monoclinic ZrO2, aluminum atom occupying a zirconium lattice site, charge 0, spin 1/2, about C1 symmetry, nucleus: O with 3 Zr at 2.03 to 2.18 Å, 2.98 Å from the atom with the most spin by HSE06 (remark: a lower, rearranged state exists) -> ¹⁷O HFC principal value Aii (lowest in magnitude) 0.17 MHz, ¹⁷O HFC principal value Aii (second largest in magnitude) 0.43 MHz, ¹⁷O principal hyperfine coupling constant (largest in magnitude) -10.3 MHz, core contribution to the ¹⁷O Fermi contact term 2.84 MHz
amorphous In-Ga-Zn oxide (In:Ga:Zn = 2:1:3), O atom (bonded to 2 In and 2 Zn; 3.20 Å from the defect) at interstitial H (charge -1; as H on metal; nearest metals Zn at 1.6 Å, Zn at 1.9 Å, Zn at 2.8 Å, Zn at 3.0 Å and In at 3.1 Å) by r2SCAN (remark: not checked against measurements; a learned potential made the glass; the structure isn't a minimum in HSE06; usually not the lowest form at this charge; without the cell's charged background, about 0.2 eV higher per unit of positive charge; with the core hole its sign may differ) -> initial-state contribution to the O 1s binding energy shift from the average over O atoms in the defect-free film 0.26 eV, O 1s binding energy shift in the initial-state approximation, relative to the same atom without the defect -0.04 eV